trigonal Nb4V3Mn11 (#164) was studied in r2SCAN+DMFT at 600 K with a fixed double counting, paramagnetic, where its DMFT bandgap Eg in the PM phase equals 0.0 eV, its largest DMFT instantaneous local moment m_inst along the spin quantisation axis equals 3.41 μB and its largest persistent on-site moment along one axis in the paramagnetic DMFT solution equals 3.12 μB. monoclinic Na2TeI6 (#14) was studied in r2SCAN+rVV10, where its total magnetic moment per atom equals 0.0 Bohr magnetons per atom. Within r2SCAN, orthorhombic Ba6Ni2O9 (#47) is found to have a crystallographic density Dx of 6.21 g/cm³, an E_coh of 5.12 eV per atom and a N(EF) of 0.109 per eV per atom. Within r2SCAN, the (211) surface of MnFe3 (Fm-3m) is found to have a workfunction of 4.0 eV. Within r2SCAN+rVV10, monoclinic MgZr2SnO6 (#11) is found to have a total magnetic moment per atom of 0.0 Bohr magnetons per atom. Within r2SCAN+rVV10, MgRu2Te5 (P21/c) is found to have a crystallographic density Dx of 7.33 g/cm³, an energy above the convex hull of competing phases of 61 meV/atom and an E_coh of 3.97 eV per atom. Within r2SCAN+rVV10, monoclinic SbPSe4 (#12) is found to have a crystallographic density Dx of 4.66 g/cm³ and an E_coh of 2.99 eV per atom. A (1 0 0)-oriented surface of monoclinic La6Gd2O11 (#6) was studied in r2SCAN (remark: may be polar), where its surface formation energy equals 0.9 J m⁻². Within r2SCAN, tetragonal Ti2FeN (#129) is found to have an atomic volume of 11 Å³ per atom. monoclinic CuRuO2 (#11) was studied in r2SCAN+U, where its energy gain ΔE of the lowest spin order identified, collinear or noncollinear, vs. the candidate's own order equals 0.0 meV per magnetic atom, its noncollinear stabilization energy with the crystal structure held fixed equals 0.0 meV per magnetic atom, its stabilisation energy of non-collinear magnetic order with respect to the lowest-energy collinear order equals 0.0 meV per magnetic atom, its energy gain of noncoplanar order over the lowest coplanar or collinear state equals 0.0 meV per magnetic atom, its energy gain of the most stable spin configuration, collinear or otherwise, over ferromagnetic alignment equals 1 meV per magnetic atom and its magnetization allowing for noncollinear spins equals 0.00 T. Li2IrPtCdAl3 (Pmm2) was studied in r2SCAN+rVV10, where its G equals 47.2 GPa and its elastic modulus equals 126 GPa. Within r2SCAN, half-Heusler ThPtSn is found to have a crystallographic density Dx of 11.54 g/cm³, an energy above the convex hull of competing phases of -111 meV/atom and an E_coh of 6.11 eV per atom. monoclinic YNiO3 (#14) (start: HSE06) was studied in DFT (HSE06), where its HSE06 starting-point band gap for G0W0 equals 1.07 eV. monoclinic Al3Sn2F17 (#12) was studied in r2SCAN, where its crystallographic density Dx equals 4.19 g/cm³, its energy above the convex hull of competing phases equals 66 meV/atom and its E_coh equals 4.70 eV per atom. rhombohedral Ni8Ga7Ge (#146) (double counting: fixed, bands: r2scan, kelvin: 600) was studied in r2SCAN+DMFT at 600 K with a fixed double counting, paramagnetic, where its DMFT bandgap Eg in the PM phase equals 0.0 eV, its DMFT mass enhancement 1/Z equals 1.21, its DMFT Sommerfeld coefficient per mole of formula units equals 8.8 mJ/(mol K²), its largest persistent on-site moment along one axis in the paramagnetic DMFT solution equals 0.04 μB and its largest DMFT instantaneous local moment m_inst along the spin quantisation axis equals 0.98 μB. Within GW (G₀W₀@HSE06), double perovskite LiLa2TaO6 (start: HSE06) is found to have a computed VBM–CBM gap of 6.6 eV. tetragonal Sr2YGaO5 (#129) (spin-unpolarized) was studied in r2SCAN+U, where its crystallographic density Dx equals 5.42 g/cm³. rhombohedral Ga2C2ON4 (#148) was studied in r2SCAN+rVV10, where its crystallographic density Dx equals 4.08 g/cm³, its energy above the convex hull of competing phases equals 252 meV/atom and its E_coh equals 5.21 eV per atom. Within r2SCAN, tetragonal CaMo3P (#129) is found to have an E_form of -0.4 eV per atom. Within r2SCAN, orthorhombic Ba5GeN2 (#59) (spin-unpolarized) is found to have a computed VBM–CBM gap of 0.4 eV. cubic Mg2MoO4 (#227) was studied in r2SCAN, quasi-harmonic to first order, where its direction-averaged linear expansion coefficient αL(300 K) computed with the r2SCAN functional equals 5.1 ppm/K, its average linear thermal expansion coefficient from 300 to 1000 K calculated with r2SCAN equals 6.8 ppm/K, its thermodynamic Gruneisen parameter γth at T = 300 K from the r2SCAN meta-GGA equals 0.85 and its r2SCAN thermal pressure coefficient at 300 K equals 2.42 MPa/K. Within r2SCAN, tetragonal Ba2GeSiP4 (#82) is found to have an atomic volume of 25 Å³ per atom. Within r2SCAN+rVV10, monoclinic GaSiAsO5 (#14) is found to have a computed VBM–CBM gap of 4.0 eV. rhombohedral Bi2Sb2Te3 (#166) was studied in rev-vdW-DF2, where its E_form equals -0.1 eV per atom. rhombohedral NaBaTi4VTcO14 (#146) was studied in r2SCAN+U, where its atomic volume equals 11 Å³ per atom. Within r2SCAN+rVV10, CuAuO(SeO3) (P-1) is found to have an atomic volume of 14 Å³ per atom. Within r2SCAN+U+rVV10, orthorhombic FeZrF7 (#36) is found to have an atomic volume of 13 Å³ per atom. B4C (Cmc21) was studied in the RPA on formation and cohesion (on r2SCAN's orbitals), where its atomisation energy per atom within the random phase approximation (RPA) equals 6.03 eV per atom and its RPA energy of formation ΔEf equals -0.13 eV per atom. Experiment gives B4C (R-3m) a formation enthalpy of -71.13 kJ/mol (298 K). Experiment gives B4C (rhombohedral, R-3m) a cohesive energy of 6.36 eV per atom (atomization energy from thermochemical data at 298 K). Within r2SCAN, tetragonal Ta5Mo2C5 (#139) is found to have an E_form of -0.6 eV per atom. Within r2SCAN+rVV10, monoclinic RuPoBr6 (#8) is found to have a computed VBM–CBM gap of 0.1 eV. Within r2SCAN+rVV10, cubic MnCoIrSi (#216) is found to have a crystallographic density Dx of 11.30 g/cm³, an energy above the convex hull of competing phases of -12 meV/atom, an E_coh of 5.77 eV per atom and a N(EF) of 0.22 per eV per atom. tetragonal Be5SiP2 (#119) was studied in r2SCAN+rVV10, where its E_form equals -0.1 eV per atom.